Formula	Space group	Functional	Result
Au₃In₄Bi₃	P3m1	PET-MAD-S 1.6 (machine-learned potential)	bulk modulus K 54 GPa
Ge₃Sn₂Pb₃	Fmm2	DFT-r2SCAN	cell volume per atom 32.6 Å^3/atom